Formula	Space group	System	Method	∠H–F–Mo [°]
2H-MoS2	P63/mmc	F on S's site next to interstitial H, 2H polytype, at the measured lattice, charge -1, Cs symmetry, atom: the defect's F, with 1 H and 1 Mo as neighbours	DFT-r2SCAN	91